Computed values

Ag₇O₆ (space group R-3m) by r2SCAN => calculated band gap 0.00 eV
Ag2TiSe3 (space group Cmc21) by HSE06 => calculated least direct gap 1.22 eV
VTlCl₃ (space group Pnma) by r2SCAN+U+rVV10 => formation energy -1.46 eV per atom
paraelectric antimony sulfoiodide by optB86b-vdW => formation energy -0.32 eV per atom; vs measured: SbSI (phase not stated): formation enthalpy = -25.4 kcal/mol (vapour pressure measurement)